{"compound": "hexagonal GaN", "system": "Al–Mn defect pair (Al_Ga–Mn_Ga), charge 0, spin 2, about Cs symmetry, nucleus: Ga with 4 N at 1.94 to 1.98 Å, 3.16 Å from the atom with the most spin", "method": "PBEsol on HSE06 geometries", "remark": "the isotropic part lacks core polarization", "isotropic hyperfine parameter a(⁶⁹Ga) [MHz]": 12.3, "Ga-69 dipolar hyperfine constant A_dip (A∥ = A_iso + 2A_dip) [MHz]": 0.66}